First-principles data

Crystal  Symmetry  Case  Functional  Remark  Result
CoPt₄Ni  P4/mmm, #123  (110) slab, 7.7-Å-thick slab  HSE06 hybrid DFT  -  calculated band gap 0.00 eV
BaSrS₁₂  C2, #5  -  TPSS  doubtful: it includes the strain energy of another functional's geometry  energy of mixing from BaS6 and SrS6 in the C2/c structure -0.291 meV/atom
Sc₄SnGeO₄  Cmmm, #65  -  DFT (PBEsol)  -  density of states within about 0.4 eV of the Fermi level 0.199 states/eV per atom
L21 Co₂FeAl  -  substitutional Ge on the Co site, 1 of 16 replaced  PBEsol+DMFT  -  largest lasting moment of a d shell in the paramagnet 2.545 μB; largest instantaneous moment of a d shell 2.758 μB
MgBe₃Po₄  P4̄3m, #215  -  HSE06 hybrid DFT  -  energy of formation -0.27 eV per atom
MnCoSe2  P-4m2  sheet, 2 layers  MVS  -  net moment 1.61 μB per atom
Ni₂Co₃Ru₅  Amm2, #38  -  SevenNet-l3i5 (machine-learned potential)  -  volume 12.6 Å³ per atom
MgBi₂O₆  P4₂/mnm, #136  substitutional Nb on the Mg site, 1 of 4 replaced  r2SCAN+D3(BJ)-ATM  doubtful  net spin moment of the cell 0.000 μB; largest spin moment on one atom 0.000 μB
Cs₂SeF₄Cl₂  I4/m, #87  (101) slab, 5.8-Å-thick slab  DFT (PBEsol)  -  calculated band gap 3.20 eV
stannite-type Cu₂ZnSnS₄  -  substitutional Hf on the Cu site, 1 of 10 replaced  HSE06 hybrid DFT  doubtful  calculated widest gap near the Fermi level 0.792 eV
tetragonal SrCuO₂  -  substitutional Si on the Cu site, 1 of 8 replaced  r2SCAN meta-GGA  -  mean distance from the doped site to its 4 nearest neighbours 1.617 Å; change in volume per atom 4.254 %
Sc5HfCu4  P4/mmm  Ta substituting for Hf, 1 in 4  BEEF-vdW  -  density of states within about 0.4 eV of the Fermi level 0.974 states/eV per atom